Computed values

r2SCAN+U run on ilmenite-type CuVO3 (R-3, rhombohedral) finished: elongation of the Wulff shape = 1, degree of flatness of the equilibrium particle shape = 1.486, percentage of total facet area from the dominant form in the equilibrium morphology = 37 %, weighted surface energy of the Wulff shape = 0.58 J/m^2, formation energy of a 5-nanometer particle = -1.748 eV atom⁻¹, sphericity Ψ of the equilibrium particle shape = 0.91
r2SCAN run on Ca2AgSi2 (C2/m) finished: magnetization M = 0.00 μ_B/atom
r2SCAN+rVV10 run on Sr4Mg3Al5 (P63/mmc, hexagonal) finished: modulus of rigidity (G) = 31 GPa, Young's modulus = 74 GPa
r2SCAN run on K2Ir3O8 (C2/m, monoclinic) finished: theoretical band-gap energy = 0.28 eV